When La4Al3O10 (I4/mmm) is calculated with MACE-MPA-0 (machine-learned potential), the shear modulus (Hill average) is 99.58 GPa, the Young's modulus (Hill average) is 249.7 GPa, the elastic constant C11 is 274.1 GPa, the elastic constant C12 is 113.5 GPa, the elastic constant C13 is 120.8 GPa and the elastic constant C33 is 261.6 GPa. When neutral H_i in Y2ZnAl (#123) (32-atom cell) is calculated with PBEsol, the density of states within about 0.4 eV of the Fermi level is 0.602 states/eV per atom. We ran GW (G₀W₀@r2SCAN) on KNiRhCl6 (#149) and found that its calculated widest gap near the Fermi level is 4.026 eV and its calculated gap between filled and empty levels is 4.026 eV. When a sheet of YFBr2 (#194) (2 layers) is calculated with N12, the electron affinity is 3.39 eV. When Sr4IrRuO8 (#65) is calculated with r²SCAN, the magnetic moment is 0.22 μB/atom. We ran mTASK on a sheet of magnesium metagermanate (MgGeO3) (#11) (2 layers) and found that its electron affinity is 2.36 eV. When Ni3Pb (#221) is calculated with r²SCAN (remark: doubtful: the average over energy may be far from the value at the Fermi level itself, and can even change the other way), the density of states within about 0.4 eV of the Fermi level is 0.825 states/eV per atom. When Ga_Zn in SrZn2O3 (#71) (1 in 18) is calculated with PBEsol, the substitution energy is 0.03 eV. We ran rev-vdW-DF2 on the (110) facet of ordered Ba0.5Sr0.5Te (#123) (6.8 Å film) and found that its calculated band gap is 1.92 eV. When NbSe2IBr (#2) is calculated with r2SCAN+rVV10 (remark: doubtful), the hole mass (harmonic mean over directions) is 1.461 m_e. We ran r²SCAN on Cr substituting for Zr in Zr2Si (I4/mcm) (6.25% Cr) and found that its lattice constant a is 6.581 Å, its lattice constant c is 5.291 Å, its mean distance from the doped site to its 15 nearest neighbours is 3.180 Å and its change in volume per atom is -1.556 %. When Ta3Nb3W4Mo2 (#139) is calculated with MACE-MPA-0 (machine-learned potential), the shear modulus (Hill average) is 84.96 GPa, the Young's modulus (Hill average) is 231.2 GPa, the highest zone-centre vibration of the computed cell is 231.9 cm⁻¹, the energy of mixing from Ta3W2Mo and Nb3W2Mo in the P4/mmm structure is 3.175 meV/atom, the Poisson's ratio (Hill average) is 0.361 and the longitudinal speed of sound in a polycrystal is 5.240 km/s. We ran PBEsol on Au substituting for Al in CuAlTe2 (I-42d) (1 in 10) (remark: doubtful) and found that its substitution energy is 1.31 eV. We ran LDA (VWN) on Mo2V3Co (R-3m) and found that its density of states within about 0.4 eV of the Fermi level is 1.336 states/eV per atom. We ran r²SCAN on In_Si in monoclinic Cu2SiS3 (#9) (1 in 6) and found that its substitution energy is 0.25 eV. When P_N (site 1 of 3) in a sheet of copper(II) tetracyanidoborate (CuB2C8N8) (1 in 8) is calculated with optPBE-vdW, the net spin moment of the cell is 1 μB and the largest spin moment on one atom is 0.680 μB. We ran PBEsol on neutral V_N in antiperovskite Co3CuN (35-atom cell) and found that its mean outward shift of the defect site's first shell of neighbours is -0.113 Å and its largest shift of a host atom is 0.113 Å. We ran PBEsol on the (10-10) surface of Pd5Ni (R32) (5.4 Å film) and found that its calculated band gap is 0.00 eV. We ran LDA on LaPd2ZnHg (F222) and found that its density of states within about 0.4 eV of the Fermi level is 0.520 states/eV per atom. We ran PBEsol on the (100) facet of ordered Cd0.2Hg0.8S0.2Se0.8 (#119) (8.6 Å film) and found that its calculated band gap is 0.66 eV. When the (100) facet of NbNiGe (#62) (12.5 Å film) is calculated with optB86b-vdW, the work function is 4.88 eV. When the (111) surface of Na2PdH6 (Fm-3m) (12.5 Å film) is calculated with HSE06, the ionization potential is 6.37 eV. When the (010) surface of FrZnI3 (Cmc21) (7.4 Å film) is calculated with HSE06, the calculated smallest direct gap is 4.295 eV. When the (100) facet of potassium silver trifluoride (KAgF3) (#62) (12.3 Å film) is calculated with r²SCAN, the mean distance to the nearest neighbour is 2.191 Å, the distance between the film's outermost nuclei is 11.24 Å and the shortest distance between two atoms is 2.020 Å. When K2CdGeS4 (#121) is calculated with HSE06, the electron effective mass is 0.30 m_e. When ordered Mg0.375Zn0.5Cd0.125S0.25Se0.25Te0.5 (#1) is calculated with MN15, the calculated band gap is 3.47 eV. We ran r²SCAN on Si_Ge in BaAuAl2Ge (#107) (1 in 5) and found that its lattice constant a is 4.441 Å, its lattice constant c is 11.32 Å, its mean distance from the doped site to its 5 nearest neighbours is 2.697 Å and its change in volume per atom is -0.608 %. When the (100) facet of Mg2V3O8 (#12) (14.6 Å film) is calculated with r²SCAN, the electron affinity is 3.01 eV. We ran PBEsol on the (100) facet of Ba2Au5Ga (#107) (9.8 Å film) and found that its work function is 3.85 eV. We ran PET-OMAD-S (machine-learned potential) on In_Au (next to 10 Au and 2 Sn) in Au5Sn (#155) (1 in 20) and found that its substitution energy is -0.24 eV. When BaPbIn4O8 (P2/m) is calculated with LDA (remark: doubtful: it includes the strain energy of another functional's geometry), the energy of mixing from PbIn2O4 and BaIn2O4 in the R-3m structure is -9.290 meV/atom. When neutral Y_Mg in MgY4AuZn2 (#166) (32-atom cell) is calculated with HSE06, the density of states within about 0.4 eV of the Fermi level is 0.595 states/eV per atom.